dissociation of adsorbed AlH2I into adsorbed AlH2 and I on Mo(110) / harmonic transition-state theory on optB88-vdW//rev-vdW-DF2 (remark: the same calculation in rev-vdW-DF2 missed its lab check on barriers; a bond is so stretched that an adsorbate may be little more than its pieces) / 200 °C forward rate constant, log10(k/s⁻¹): 11.8 / 300 °C forward rate constant, log10(k/s⁻¹): 11.9 / 400 °C forward rate constant, log10(k/s⁻¹): 11.9
elementary step *SiCl → *Cl + *Si on Ni(111) / harmonic transition-state theory on RPBE//rev-vdW-DF2 / 200 °C forward rate constant, log10(k/s⁻¹): 3.0 / 300 °C forward rate constant, log10(k/s⁻¹): 4.7 / 400 °C forward rate constant, log10(k/s⁻¹): 5.9 / log10 kb (s⁻¹ per site, unit coverages) at 300 °C: 8.5
decomposition of adsorbed CH2C(C)C(C)CO to adsorbed CH2C(C)CC and adsorbed CO on the Ru(0001) surface / harmonic transition-state theory on optB88-vdW//rev-vdW-DF2 (remark: the same calculation in rev-vdW-DF2 missed its lab check on barriers) / 200 °C forward rate constant, log10(k/s⁻¹): 7.3 / 300 °C forward rate constant, log10(k/s⁻¹): 8.4 / 400 °C forward rate constant, log10(k/s⁻¹): 9.1 / log10 kb (s⁻¹ per site, unit coverages) at 300 °C: 2.0
the reaction CH3CH(CH2)NC(CH3)NCH(CH3)CH3* → CH3CH(CH3)NC(CH3)NC(CH2)CH3* + H* on Al-terminated θ-CuAl2(001) / harmonic transition-state theory on optB88-vdW//rev-vdW-DF2 (remark: the same calculation in rev-vdW-DF2 missed its lab check on barriers) / 200 °C forward rate constant, log10(k/s⁻¹): 3.8 / 300 °C forward rate constant, log10(k/s⁻¹): 5.4 / 400 °C forward rate constant, log10(k/s⁻¹): 6.6 / log10 kb (s⁻¹ per site, unit coverages) at 300 °C: 6.9
the reaction HfCp(NH)* → HfCpN* + H* on Hf/N-terminated HfN(100) / harmonic transition-state theory on RPBE//rev-vdW-DF2 (remark: the program warned about an electronic state; the barrier may be too low, as DFT didn't follow the whole path) / 200 °C forward rate constant, log10(k/s⁻¹): 2.3 / 300 °C forward rate constant, log10(k/s⁻¹): 4.1 / 400 °C forward rate constant, log10(k/s⁻¹): 5.3 / log10 kb (s⁻¹ per site, unit coverages) at 300 °C: 6.9
dissociation of adsorbed CH3 into CH2* and H* on Si-terminated t-MoSi2(112) (tetragonal) / harmonic transition-state theory on r²SCAN+rVV10//rev-vdW-DF2 (remark: the same calculation in rev-vdW-DF2 missed its lab check on barriers; the surface itself rearranges) / 200 °C forward rate constant, log10(k/s⁻¹): -2.6 / 300 °C forward rate constant, log10(k/s⁻¹): 0.0 / 400 °C forward rate constant, log10(k/s⁻¹): 1.8 / log10 kb (s⁻¹ per site, unit coverages) at 300 °C: 3.7
hydrogen transfer from adsorbed SiH2N(C(CH3)(NCH3))(CH3) to the Si-terminated (011) face of IrSi (axis order b < a < c) to form SiHN(C(CH3)(NCH3))(CH3)* + H* / harmonic transition-state theory on RPBE//rev-vdW-DF2 (remark: the saddle has no imaginary mode on a rigid slab; the barrier may be too low, as DFT didn't follow the whole path) / 200 °C forward rate constant, log10(k/s⁻¹): 10.4 / 300 °C forward rate constant, log10(k/s⁻¹): 10.9 / 400 °C forward rate constant, log10(k/s⁻¹): 11.3 / log10 kb (s⁻¹ per site, unit coverages) at 300 °C: 6.6
elementary step TiCl2* + * → TiCl* + Cl* on C54-TiSi2(111) with Si termination / harmonic transition-state theory on rev-vdW-DF2 (remark: this method missed its lab check on barriers) / 200 °C forward rate constant, log10(k/s⁻¹): 8.0 / 300 °C forward rate constant, log10(k/s⁻¹): 8.8 / 400 °C forward rate constant, log10(k/s⁻¹): 9.3 / log10 kb (s⁻¹ per site, unit coverages) at 300 °C: 10.3
CH3C(CH2)CH3* → CH3C(CH2)CH2* + H* on Ru/Si-terminated RuSi(110) with the CsCl structure / harmonic transition-state theory on rev-vdW-DF2 (remark: this method missed its lab check on barriers) / 200 °C forward rate constant, log10(k/s⁻¹): 4.8 / 300 °C forward rate constant, log10(k/s⁻¹): 6.1 / 400 °C forward rate constant, log10(k/s⁻¹): 7.0 / log10 kb (s⁻¹ per site, unit coverages) at 300 °C: 6.2 / base-10 logarithm of the reactive sticking coefficient at 300 °C: -4.3
reaction WH2Cp2* → WH2(Cp)* + (Cp)* on W(110) / harmonic transition-state theory on r²SCAN+rVV10//rev-vdW-DF2 (remark: the same calculation in rev-vdW-DF2 missed its lab check on barriers; the barrier may be too low, as DFT didn't follow the whole path; the barrier may be far too high, as the path may not begin at the reactant's lowest pose; it probably has a faster way to split) / 200 °C forward rate constant, log10(k/s⁻¹): 8.6 / 300 °C forward rate constant, log10(k/s⁻¹): 9.4 / 400 °C forward rate constant, log10(k/s⁻¹): 9.9 / log10 kb (s⁻¹ per site, unit coverages) at 300 °C: 4.4 / base-10 logarithm of the reactive sticking coefficient at 300 °C: 0.0
CH3CH* → CH3* + CH* on Al-terminated Al3Ta(110) / harmonic transition-state theory on r²SCAN+rVV10//rev-vdW-DF2 (remark: the same calculation in rev-vdW-DF2 missed its lab check on barriers) / 200 °C forward rate constant, log10(k/s⁻¹): -1.5 / 300 °C forward rate constant, log10(k/s⁻¹): 1.1 / 400 °C forward rate constant, log10(k/s⁻¹): 2.9 / log10 kb (s⁻¹ per site, unit coverages) at 300 °C: 1.5
reaction Ti(CH3CH(CH3)O)(NH2)* → Ti(CH3CH(CH3)OH)(NH)* on N/Ti-terminated TiN(100) / harmonic transition-state theory on RPBE//rev-vdW-DF2 / 200 °C forward rate constant, log10(k/s⁻¹): -9.2 / 300 °C forward rate constant, log10(k/s⁻¹): -5.2 / 400 °C forward rate constant, log10(k/s⁻¹): -2.5 / common logarithm of the rate constant of the back reaction in s⁻¹ at 300 °C: 10.1
dissociation of adsorbed CH3C(N)N into adsorbed CH3CN and N on Co(0001) / harmonic transition-state theory on r²SCAN+rVV10//rev-vdW-DF2 (remark: the same calculation in rev-vdW-DF2 missed its lab check on barriers; the program warned about an electronic state) / 200 °C forward rate constant, log10(k/s⁻¹): 2.5 / 300 °C forward rate constant, log10(k/s⁻¹): 4.4 / 400 °C forward rate constant, log10(k/s⁻¹): 5.8 / log10 kb (s⁻¹ per site, unit coverages) at 300 °C: 3.6
surface reaction CCHCHCHC_ads → CCHCHCC_ads + H_ads on RhAl(110), Al/Rh termination / harmonic transition-state theory on rev-vdW-DF2 (remark: this method missed its lab check on barriers) / 200 °C forward rate constant, log10(k/s⁻¹): -4.4 / 300 °C forward rate constant, log10(k/s⁻¹): -1.4 / 400 °C forward rate constant, log10(k/s⁻¹): 0.8 / log10 kb (s⁻¹ per site, unit coverages) at 300 °C: 1.8
dissociation of adsorbed CH2 into CH* and H* on Si-terminated t-WSi2(112) (tetragonal) / harmonic transition-state theory on optB88-vdW//rev-vdW-DF2 (remark: the same calculation in rev-vdW-DF2 missed its lab check on barriers; the surface itself rearranges) / 200 °C forward rate constant, log10(k/s⁻¹): 6.1 / 300 °C forward rate constant, log10(k/s⁻¹): 7.3 / 400 °C forward rate constant, log10(k/s⁻¹): 8.2 / log10 kb (s⁻¹ per site, unit coverages) at 300 °C: 3.3
CH3C(CH3)NH* → CH3C(CH3)N* + H* on the Si-terminated Mo3Si(110) surface / harmonic transition-state theory on RPBE//rev-vdW-DF2 / 200 °C forward rate constant, log10(k/s⁻¹): 5.9 / 300 °C forward rate constant, log10(k/s⁻¹): 7.5 / 400 °C forward rate constant, log10(k/s⁻¹): 8.6 / log10 kb (s⁻¹ per site, unit coverages) at 300 °C: 3.7 / base-10 logarithm of the reactive sticking coefficient at 300 °C: -9.4